Computed values

a free-standing (111) film of 5 cation layers cut from polar orthorhombic (Pca21) HfO2, polar axis c, with 1 HF taken up on each face per 45 Å² cell
functional: r2SCAN+rVV10
remark: not checked against measurements; sensitive to the arrangement of H; the k-mesh can miss a band edge
electron affinity (EA) based on the bulk conduction band edge, on the face with positive polarisation charge: 1.67 eV
electron affinity E_vac − E_C (bulk E_C, surface with negative bound polarization charge): 3.86 eV

a free-standing (001) film of 6 cation layers cut from monoclinic (P21/c) ZrO2, with 1 HF taken up on each face per 27 Å² cell
functional: HSE06 on r2SCAN+rVV10 geometries
remark: not checked against measurements; sensitive to the arrangement of H; the k-mesh can miss a band edge
electron affinity E_vac − E_C (bulk E_C, avg. of both faces): 3.33 eV

isolated slab with 6 metal-atom layers built from bulk ferroelectric Pca21 Hf₀.₅Zr₀.₅O₂ in the (001) orientation, polar axis c, Hf and Zr in alternate planes, at +1.5% biaxial strain, with 1 × (OH⁻ added on the positive face and H⁺ added on the negative face) per 27 Å² cell
functional: one-shot HSE06 on r2SCAN+rVV10 orbitals and geometries
remark: not checked against measurements; sensitive to the arrangement of H; the k-mesh can miss a band edge
electron affinity (EA) based on the bulk conduction band edge, on the face with positive polarisation charge: 1.84 eV
electron affinity E_vac − E_C (bulk E_C, surface with negative bound polarization charge): 1.49 eV